{"compound": "PtCuSn6", "space_group": "R-3", "method": "LDA", "remark": "doubtful: it includes the strain energy of another functional's geometry", "formation energy [eV/atom]": -0.11}
{"compound": "Zr2Fe2In", "space_group": "P4/mbm", "method": "AM05", "remark": "doubtful: it includes the strain energy of another functional's geometry", "formation energy [eV/atom]": -0.21}
{"compound": "HfV3O8", "space_group": "C2/m", "method": "GGA-PBEsol", "formation energy [eV/atom]": -2.70}
{"compound": "Co3Si2", "space_group": "P4/mmm", "method": "GGA-PBEsol", "formation energy [eV/atom]": -0.44}